DFT results

## orthorhombic Ag2AuZn2 [Immm, #71]
DFT-r2SCAN results
average QTAIM atomic volume of Ag: 18.0 Å3
average QTAIM atomic volume of Au: 21.5 Å3
average QTAIM atomic volume of Zn: 12.8 Å3

## orthorhombic CaSi [P2_12_12_1, #19]
DFT-r2SCAN results
average QTAIM atomic volume of Ca: 15.1 Å3
average QTAIM atomic volume of Si: 32.2 Å3

## K2NaCuF6 [Fm-3m]
DFT-r2SCAN results
average QTAIM atomic volume of K: 18.5 Å3
average QTAIM atomic volume of Na: 7.3 Å3
average QTAIM atomic volume of Cu: 6.9 Å3
average QTAIM atomic volume of F: 14.3 Å3

## ErYO2(OH)2 [Pm]
DFT-r2SCAN results
average QTAIM atomic volume of Er: 12.7 Å3
average QTAIM atomic volume of Y: 12.4 Å3
average QTAIM atomic volume of O: 14.1 Å3
average QTAIM atomic volume of H: 2.5 Å3